Simulation summary

Task: estimate the r2SCAN result for W3TaN [P4/nmm].
Answer: formation energy per atom -0.49 eV/atom

Task: estimate the r²SCAN+rVV10 result for LiBaN [P213].
Answer: incompressibility 43 GPa

Task: estimate the HSE06 result for BeP2N4 [I-42d].
Answer: theoretical bandgap energy 5.03 eV

Q: What does r2SCAN give for the (11-22) Tc3MoSc2 surface [P63/mmc]?
A: The E_vac − EF is 3.80 eV.

Q: What does r2SCAN give for IrPtP4 [P21/c]?
A: The incompressibility is 196 GPa.

Q: What does r2SCAN give for Ir3RhTi3HfGeSb3 [R3m]?
A: The theoretical bandgap energy is 0.00 eV.

Q: What does r2SCAN give for Y3InS2 [P63/mmc]?
A: The mass density is 5.16 g/cm3, the energy relative to competing phases is 27 meV per atom, the cohesive energy (E_coh) is 5.14 eV/atom and the density of states at the Fermi level is 0.51 per eV per atom.

Q: What does r²SCAN+rVV10, for the best-conducting or the mean polarisation give for TaLi2O3 [Immm]?
A: The lowest plasmon resonance energy (max-conductivity or avg. polarization) is 2.92 eV.

Task: estimate the r²SCAN, from the Fermi surface result for SnAg2Mg [Fm-3m].
Answer: mean plasma frequency 5.63 eV

Task: estimate the the bands' velocities (r²SCAN, with PBEsol's spin-orbit correction) result for Re2VTa2 [I4/mmm] (spin-orbit: if heavy).
Answer: bare plasma frequency from the r2SCAN functional, after any correction for spin-orbit effects 4.75 eV

Task: estimate the a photodiode's simulation (drift-diffusion, with HSE06's gap and AMSET on r²SCAN's bands) result for PbAg3Li3Br8 [R3m] (wavelength: 266, thickness: 1200, diameter: 40, bias: 3, gap: HSE06, bands: semilocal).
Answer: photodiode 3 dB bandwidth 3.17 GHz, QE at 266 nm 100 %, bandwidth-efficiency product 3.17 GHz and saturation photocurrent density 501.1 A/cm²

Task: estimate the r²SCANh result for Lu2WO6 [P2/c] (remark: without LO-TO splitting).
Answer: highest phonon wavenumber at q = 0 (without LO–TO splitting) 859 1/cm

Task: estimate the r2SCAN result for Ti7N [R-3].
Answer: mass density 4.62 g/cm3, energy relative to competing phases 88 meV per atom, cohesive energy (E_coh) 5.16 eV/atom and density of states at the Fermi level 1.02 per eV per atom

Q: What does r2SCAN give for SrHf2N3 [P-3m1]?
A: The formation energy per atom is -1.74 eV/atom.

Q: What does r²SCAN+rVV10 give for CsPbP [P63mc]?
A: The mass density is 5.87 g/cm3, the energy relative to competing phases is 55 meV per atom and the cohesive energy (E_coh) is 2.88 eV/atom.

Q: What does an optimally tuned hybrid (PBE-based) give for BeGeAs2 [Pmc21]?
A: The optimally tuned short-range exact-exchange fraction is 24.7 % and the Wannier spread Ω of the orbital used for tuning is 3.52 Å².

Task: estimate the HSE06 result for InAgSr2As2H2 [P-4m2] (remark: with a line 92% as strong at 747 cm⁻¹).
Answer: frequency ω of the mode with the highest IR intensity at the HSE06 level 813 1/cm

Task: estimate the r²SCAN+rVV10 result for ZnTi6Mg2 [I4/mmm].
Answer: formation energy per atom -0.02 eV/atom

When AlSb (F-43m) is measured, the thermal conductivity is 0.56 W/(cm K).
Q: What does Boltzmann equation in r²SCAN+rVV10 give for wurtzite AlSb [P63mc] (temperature: 300)?
A: The mean κ_lat at T = 300 K obtained by solving the phonon Boltzmann equation with r2SCAN force constants is 45.65 W/mK, the worst-direction phonon thermal conductivity kph at 300 K (Boltzmann transport, r2SCAN) is 44.30 W/mK, the ratio of maximum to minimum directional lattice thermal conductivity at 300 K from the Boltzmann transport equation with the r2SCAN functional is 1.05, the average frequency-normalised phonon broadening at 300 K from r2SCAN including dispersion interactions is 0.2 % and the off-diagonal share of the lattice thermal conductivity at 300 K from r2SCAN Boltzmann transport is 0.04 %.

Task: estimate the r2SCAN result for Cd4Se3S [I-42m].
Answer: incompressibility 54 GPa

Task: estimate the r2SCAN result for Ru3O8 [Pmma].
Answer: mass density 5.47 g/cm3, energy relative to competing phases 112 meV per atom, cohesive energy (E_coh) 4.66 eV/atom and density of states at the Fermi level 0.37 per eV per atom

Q: What does r²SCAN+rVV10 give for Bi3Na6K2Rb [P-3m1]?
A: The modulus of rigidity (G) is 14 GPa and the tensile modulus is 34 GPa.

Q: What does r2SCAN give for BeScSi [I41md]?
A: The net magnetization is 0.00 μ_B/atom.

Q: What does Meep, on r²SCAN with the gap of HSE06 give for IrScLiSb [F-43m]?
A: The wire-grid polarisation extinction ratio for 365 nm light is 41.2 dB and the transmittance of the wire-grid polariser at a wavelength of 365 nm is 62 %.

Q: What does optB86b-vdW give for MgBi2 [I4/mmm]?
A: The mean atomic volume is 28.3 Å³ per atom.

Task: estimate the r2SCAN result for Ti5GeN4 [P63/mmc].
Answer: width of the hyperbolic energy window 0.00 eV, chroma 13, CIELAB L* 84, a* value -1, yellowness (b*) 13 and minimum principal-axis plasma energy ħω_p,min 3.25 eV

Q: What does rev-vdW-DF2 give for Ca4BiO4 [I4/mmm]?
A: The mean atomic volume is 16.1 Å³ per atom.

Q: What does r2SCAN give for ReZr8 [R-3] (non-spin-polarized)?
A: The mass density is 7.60 g/cm3, the cohesive energy (E_coh) is 5.93 eV/atom and the density of states at the Fermi level is 1.19 per eV per atom.

Experimentally, TiZn2O4 (cubic inverse spinel, Fd-3m) has an optical gap of 3.56 eV (direct Tauc plot, phase assigned within multiphase powder, diffuse reflectance Tauc plot). Experimentally, TiZn2O4 (spinel, Fd-3m) has a density of 5.12 g/cm³.
Task: estimate the B3LYP result for ordered inverse spinel TiZn2O4.
Answer: theoretical direct band gap 4.44 eV, mass density 5.18 g/cm3 and energy relative to competing phases 37 meV per atom

Q: What does revTPSS give for Al4Ga [R-3m]?
A: The formation energy per atom is -0.01 eV/atom.

Q: What does HSE06 give for SnCd3Cu9Sb3Se13 [R3]?
A: The theoretical direct band gap is 1.85 eV, the mass density is 5.80 g/cm3 and the energy relative to competing phases is 7 meV per atom.

Q: What does PBEsol with spin-orbit coupling give for PtPbO2 [Imma]?
A: The E_inv (PBEsol, negative for inverted bands) is -0.27 eV.